wolframite-type NbScO4 (P2/c), calcium incorporated on the scandium sublattice (CaSc), 1 in 4 / PBEsol / cell spin magnetic moment: 0.999 μB / maximum local spin moment: 0.090 μB
monoclinic AlWO4 (C2/m), silver incorporated on the tungsten sublattice (AgW), 1 in 8 / TPSS / cell spin magnetic moment: 1 μB / maximum local spin moment: 0.470 μB
orthorhombic ZrCaO3 (Pnma), silicon incorporated on the oxygen sublattice (SiO) (3-fold site), 1 in 24 / PBEsol / cell spin magnetic moment: 2 μB
trigonal VTiZr2S8 (P-3m1), chlorine incorporated on the sulfur sublattice (Cl_S) (site 1 of 4), 1 in 24 / rev-vdW-DF2 (remark: doubtful: the moment doesn't fit the electron count, so bands are partly filled on this k-mesh) / cell spin magnetic moment: 3.629 μB / maximum local spin moment: 1.113 μB
tetragonal MnY2Se4 (I4_1/amd), gallium incorporated on the manganese sublattice (GaMn), 1 in 4 / LDA (remark: doubtful: the moment doesn't fit the electron count, so bands are partly filled on this k-mesh) / cell spin magnetic moment: 14.89 μB / maximum local spin moment: 4.678 μB
tetragonal Pt12Mn3Hf (P4/mmm), neutral platinum-site vacancy (VPt) (site 2 of 5), 32-atom cell / r²SCAN (remark: doubtful) / cell spin magnetic moment: 26.69 μB
Na2UO4 (Pbam), Mg substituting for Na, 1 in 8 / DD-RSH-CAM / cell spin magnetic moment: 1 μB
wolframite-type MoMgO4, zirconium incorporated on the molybdenum sublattice (ZrMo), 12.5% Zr / r2SCAN+D3(BJ)-ATM / cell spin magnetic moment: 2 μB / maximum local spin moment: 0.437 μB
cubic OsNbSb (F-43m), neutral osmium-site vacancy (VOs), 24-atom cell / PBEsol (remark: doubtful) / cell spin magnetic moment: 0.409 μB / maximum local spin moment: 0.065 μB
rhombohedral In2YKCl6 (R3), cadmium incorporated on the indium sublattice (CdIn) (site 2 of 2), 1 in 6 / PBEsol+SOC / cell spin magnetic moment: 1 μB / maximum local spin moment: 0.349 μB / largest magnitude of the atomic orbital moment μL: 0.000 μB
hexagonal Bi3Sr5 (P6_3/mcm), europium incorporated on the strontium sublattice (EuSr) (14-fold site), 1 in 20 / r²SCAN (remark: doubtful) / cell spin magnetic moment: 3.307 μB
wurtzite SiC, gold incorporated on the silicon sublattice (AuSi), 6.25% Au / PBEsol (remark: doubtful: the moment doesn't fit the electron count, so bands are partly filled on this k-mesh) / cell spin magnetic moment: 2.695 μB / maximum local spin moment: 0.388 μB
tetragonal InAgCs2Cl6 (I4/mmm), sulfur incorporated on the chlorine sublattice (SCl), 1 in 18 / LDA / cell spin magnetic moment: 1 μB / maximum local spin moment: 0.708 μB
alpha-P3N5 (C2/c), tin incorporated on the phosphorus sublattice (SnP) (site 1 of 2), 1 in 12 / PBEsol+D3(BJ) (remark: doubtful: the moment doesn't fit the electron count, so bands are partly filled on this k-mesh) / cell spin magnetic moment: 0.876 μB / maximum local spin moment: 0.082 μB
vacancy-ordered double perovskite Rb2ZrCl6 (Fm-3m), neutral H interstitial, 36-atom cell / BLYP / cell spin magnetic moment: 0.996 μB / maximum local spin moment: 0.331 μB
tetragonal AlSr2BaO4F (I4/mcm), yttrium incorporated on the strontium sublattice (YSr), 1 in 8 / SCAN+rVV10 / cell spin magnetic moment: 1 μB / maximum local spin moment: 0.518 μB
BeZnSe2 (Cm), neutral Be vacancy (site 2 of 2), 32-atom cell / r²SCAN (remark: doubtful: the moment doesn't fit the electron count, so bands are partly filled on this k-mesh) / cell spin magnetic moment: 1.182 μB / maximum local spin moment: 0.223 μB
monoclinic InTeI (C2/m), sulfur incorporated on the iodine sublattice (SI), 1 in 12 / r2SCAN+rVV10 / cell spin magnetic moment: 1 μB / maximum local spin moment: 0.476 μB
SrSnO3 (Imma), V substituting for Sn, 1 in 6 / r2SCAN+rVV10 / cell spin magnetic moment: 1 μB / maximum local spin moment: 0.856 μB
hexagonal Zn3YN3 (P6_3/mmc), silicon incorporated on the nitrogen sublattice (SiN) (6-fold site), 16.7% Si / PBEsol (remark: doubtful) / cell spin magnetic moment: 0.146 μB / maximum local spin moment: 0.033 μB
tetragonal Cd3Mg2S4Te (I-4m2), silver incorporated on the cadmium sublattice (AgCd) (next to 4 S), 1 in 15 / PBEsol (remark: doubtful) / cell spin magnetic moment: 0.152 μB / maximum local spin moment: 0.018 μB
monoclinic NiB2O4 (C2/c), bromine incorporated on the oxygen sublattice (BrO) (site 1 of 2), 6.25% Br / optB86b-vdW (remark: not the ground state) / cell spin magnetic moment: 7 μB / maximum local spin moment: 1.581 μB
rhombohedral Ba3NaSbO6 (R-3c), neutral sodium-on-antimony antisite (NaSb), 44-atom cell / PBEsol+SOC / cell spin magnetic moment: 3.989 μB / maximum local spin moment: 0.457 μB / largest magnitude of the atomic orbital moment μL: 0.004 μB
orthorhombic Ga3InP2As2 (Pmm2), neutral phosphorus-site vacancy (VP) (next to 2 Ga and 2 In), 32-atom cell / r²SCAN (remark: doubtful: two programs disagree under PBEsol) / cell spin magnetic moment: 0.923 μB
AuCoO2 (P63/mmc), Zn substituting for Co, 1 in 8 / r²SCAN (remark: doubtful: the moment doesn't fit the electron count, so bands are partly filled on this k-mesh) / cell spin magnetic moment: 0.749 μB / maximum local spin moment: 0.057 μB
β-Si3N4 (P63/m), Be substituting for Si, 1 in 18 / r²SCAN (remark: doubtful: the moment doesn't fit the electron count, so bands are partly filled on this k-mesh) / cell spin magnetic moment: 1.778 μB / maximum local spin moment: 0.521 μB
γ-Ni2SiO4, carbon incorporated on the oxygen sublattice (CO), 12.5% C / HLE17 / cell spin magnetic moment: 5.99 μB / maximum local spin moment: 1.609 μB
tetragonal TaLiNa2S4 (P-42m), zirconium incorporated on the tantalum sublattice (ZrTa), 1 in 4 / PBEsol / cell spin magnetic moment: 1 μB / maximum local spin moment: 0.122 μB
CaSb2F12, neutral fluorine-site vacancy (VF) (site 5 of 6) in a sheet, 30-atom cell / LDA / cell spin magnetic moment: 1 μB / maximum local spin moment: 0.285 μB
rhombohedral Zn5CdTe6 (R3), gallium incorporated on the zinc sublattice (GaZn) (site 3 of 3), 1 in 20 / r2SCAN+D3(BJ) (remark: doubtful: the moment doesn't fit the electron count, so bands are partly filled on this k-mesh) / cell spin magnetic moment: 0.750 μB / maximum local spin moment: 0.186 μB
tetragonal NpNa4O5 (I4/m), neutral oxygen-site vacancy (VO) (6-fold site), 30-atom cell / r²SCAN / cell spin magnetic moment: 5 μB / maximum local spin moment: 1.960 μB
rhombohedral ReCl3 (R-3m), sulfur incorporated on the chlorine sublattice (SCl) (site 3 of 3), 1 in 18 / rVV10 / cell spin magnetic moment: 1 μB / maximum local spin moment: 0.322 μB